hydroxylated bixbyite In2O3(111), with 3.4 bridging OH per nm², reaction O-H* + InEt2(hmds) → O-InEt2* + SiMe3(NHSiMe3) (first ligand exchange; hmds = bis(trimethylsilyl)amido), 1.78 nm² cell by r2SCAN+rVV10 => new In-O bond length in the product 2.10 Å